{"formula": "Ga₂O₃ with an amorphous structure", "case": "Ga atom (neighbours O at 1.83, 1.83 and 1.85 Å; H at 1.60 Å; nearest metal Ga at 2.69 Å; 1.6 Å from the defect) at interstitial H (charge -1; as H on metal; nearest metals Ga at 1.6 Å, Ga at 2.0 Å, Ga at 3.1 Å, Ga at 3.6 Å and Ga at 3.6 Å)", "xc": "r²SCAN ΔSCF", "remark": "not checked against measurements; a learned potential made the glass; usually not the lowest form at this charge; without the cell's charged background, about 0.2 eV higher per unit of positive charge", "Ga 2p BE shift vs. mean Ga BE of the defect-free film [eV]": -0.47}
{"formula": "ordered Hf₀.₅Zr₀.₅O₂", "sg": "Pc", "case": "gallium substitutional on hafnium complexed with a tungsten substitutional on hafnium (Ga_Hf–W_Hf), polar orthorhombic phase, Hf and Zr in alternate (001) planes, charge 0, spin 1/2, about C1 symmetry, nucleus: Zr with 7 O at 2.02 to 2.32 Å, 3.46 Å from the atom with the most spin", "xc": "PBEsol on HSE06 geometries", "remark": "hardly checked against measurements for such a metal; the isotropic part is numerically unsure by about 3 MHz; the isotropic part lacks core polarization", "isotropic ⁹¹Zr HFCC [MHz]": -12.6}
{"formula": "surface reaction RuCl₂(CO)₃_ads → RuCl(CO)₃_ads + Cl_ads on Ru(0001) with 23.6 × 10¹⁴ cm⁻² of preadsorbed B", "case": "1.02 nm² cell", "xc": "harmonic transition-state theory on RPBE//rev-vdW-DF2", "remark": "the surface itself rearranges; the layer has a lower arrangement that the search missed; the saddle has no imaginary mode on a rigid slab; the search may have missed a lower arrangement of the layer; may be too fast, as any rise to the separated fragments isn't counted; further bonds break past the saddle", "log₁₀ of the forward rate constant kf (s⁻¹) at 200 °C": 10.3, "log₁₀ of the forward rate constant kf (s⁻¹) at 300 °C": 10.8, "log₁₀ of the forward rate constant kf (s⁻¹) at 400 °C": 11.1}
{"formula": "P in place of Ni at the NiAl(110)/AlN(000-1) (wurtzite, N-terminated) coincidence interface", "case": "one solute atom per 0.93 nm², matched at 8:11 surface cells, rotated by 12.4°, AlN strained by 3.7% and -2.7%", "xc": "DFT-r2SCAN", "remark": "not checked against measurements; an idealized interface, with no sites tried inside the AlN; the solute relaxes over 1 Å off that site", "segregation energy at the most stable site, relative to a substitutional site in bulk NiAl (negative = favorable segregation) [eV]": -2.29}
{"formula": "polar o-Hf₀.₅Zr₀.₅O₂ co-doped on the cation sublattice with La (6.25%) and Ta (6.25%)", "case": "(001) film at 0% biaxial strain, one quasi-random Hf14Zr14La2Ta2O64 cell, uniform polarization reversal with the polar and spacer layers swapping roles", "xc": "r²SCAN+rVV10", "mean anion travel with respect to the cation sublattice [angstrom]": 0.557, "effective charge per anion over the polarization reversal path [e]": -1.97}
{"formula": "amorphous indium-zinc oxide (1:2 In:Zn)", "case": "Zn atom (neighbours O at 1.87, 1.90, 2.02 and 2.23 Å; nearest metal Zn at 2.86 Å; 2.55 Å from the defect) at an O vacancy (charge +2; the missing O was bonded to 1 In and 3 Zn; nearest metals Zn at 1.8 Å, In at 2.5 Å, Zn at 2.5 Å, Zn at 2.6 Å and In at 3.3 Å)", "xc": "LAK ΔSCF on r²SCAN geometries", "remark": "not checked against measurements; a learned potential made the glass; includes a lasting rearrangement of the glass; without the cell's charged background, about 0.2 eV higher per unit of positive charge", "Zn 2p BE shift vs. mean Zn BE of the defect-free film [eV]": 0.38}
{"formula": "an O vacancy with added S near the interface of amorphous HfO2 on amorphous In2O3", "case": "5.4 Å into the amorphous HfO2 from interface 1", "xc": "DFT-HSE06", "remark": "one site in one model; one charge is only metastable; the defect moves or rebonds away from this site; includes a wider rearrangement of the stack; an unsure charge correction; its depth differs with its charge; this method missed its lab check", "(+6/0) charge transition level above the a-In₂O₃ VBM [eV]": 2.19, "(+4/+3) charge transition level above the a-In₂O₃ VBM [eV]": 2.95}
{"formula": "hexagonal GaN", "case": "zinc substitutional on gallium complexed with a zinc substitutional on gallium (Zn_Ga–Zn_Ga), charge -1, spin 1/2, about Cs symmetry, nucleus: Zn with 4 N at 1.99 to 2.06 Å, part of the defect, 2.06 Å from the atom with the most spin, mean of 2 alike", "xc": "DFT-HSE06", "remark": "the isotropic part lacks core polarization", "⁶⁷Zn HFC tensor eigenvalue of least magnitude [MHz]": -24.9, "intermediate-magnitude principal value of the ⁶⁷Zn hyperfine tensor [MHz]": -39.7, "largest-magnitude principal value of the ⁶⁷Zn hyperfine tensor [MHz]": -47.5}
{"formula": "gaseous GaMeI2", "case": "name: diiodo(methyl)gallium", "xc": "binary-encounter-Bethe (BEB) theory on G0W0 levels//ωB97X-D3(BJ)", "remark": "not checked against measurements", "σ_ion (total, electron impact, 10 eV) [Å²]": 0.140, "σ_ion (total, electron impact, 12 eV) [Å²]": 1.85, "σ_ion (total, electron impact, 15 eV) [Å²]": 4.78, "σ_ion (total, electron impact, 20 eV) [Å²]": 9.04, "σ_ion (total, electron impact, 30 eV) [Å²]": 14.0, "σ_ion (total, electron impact, 50 eV) [Å²]": 17.0}
{"formula": "FE Hf₀.₅Zr₀.₅O₂(111) (Pca2_1) between (111)-oriented rhodium plates with no voltage across them", "case": "6 cation planes thick, ordered alloy, fcc Rh strained to fit the film, abrupt single-domain model, polarization counted from cubic fluorite, with 1/2 F added for each outermost cation at its top interface", "xc": "PBEsol on r²SCAN+rVV10 geometries", "remark": "not checked against measurements; rough, as the potential in the film isn't linear; such voltages were far off in lab checks, mostly with the wrong sign", "built-in voltage Vbi (top minus bottom electron barrier, D = 0) [V]": 0.06}
{"formula": "interstitial oxygen near the interface between amorphous ZrO₂ and the underlying amorphous Al₂O₃", "case": "1.2 Å into the amorphous Al2O3 from interface 2, bonded to 1 Al + 1 O + 1 Zr at charge 0, bonded to 2 Al + 1 Zr at charge -2, Fermi level at the VBM of amorphous ZrO2, against O2 molecules", "xc": "HISS", "remark": "one site in one model; the defect moves or rebonds away from this site; not converged with the cell's size; its depth differs with its charge; not checked against measurements", "ΔEf, charge state -2 [eV]": 5.89}
{"formula": "fluorite CaF₂", "case": "oxygen substitutional on fluorine (O_F), charge -1, Td symmetry, atom: the defect's O, with 4 Ca as neighbours", "xc": "DFT-r2SCAN", "maximum eigenvalue of the atom's 3×3 on-site Hessian block (all other atoms frozen) [eV/Å²]": 10.7, "self-force constant along the middle principal axis with the rest of the lattice frozen [eV/Å²]": 10.5, "self-force constant along the softest principal axis with the rest of the lattice frozen [eV/Å²]": 10.4}